Simulation summary

When the N2O* → N2* + O* step on an Ru(0001) slab with 3.1 Me-amd per nm² already adsorbed (1.59 nm² cell, Me-amd: N,N'-dimethylacetamidinate) is calculated with harmonic transition-state theory on RPBE//rev-vdW-DF2 (remark: the saddle has no imaginary mode on a rigid slab; the saddle is mainly another motion than the bond's breaking; the reactant is unbound in this method, so this means little), the log10 kf(200 °C) in s⁻¹ is 12.9, the log10 kf(300 °C) in s⁻¹ is 12.9 and the log10 kf(400 °C) in s⁻¹ is 12.9.

We ran harmonic transition-state theory on optB88-vdW//rev-vdW-DF2 on the reaction Rh(C2H4)2(acac)* → Rh(C2H4)2* + acac* on Rh(111) precovered with 5.7 NH per nm² (1.57 nm² cell, acac: acetylacetonate) (remark: the same calculation in rev-vdW-DF2 missed its lab check on clean surfaces' barriers; the barrier may be far too high, as the path may not begin at the reactant's lowest pose; may be too fast, as any rise to the separated fragments isn't counted) and found that its log10 kf(200 °C) in s⁻¹ is 0.0, its log10 kf(300 °C) in s⁻¹ is 2.0 and its log10 kf(400 °C) in s⁻¹ is 3.4.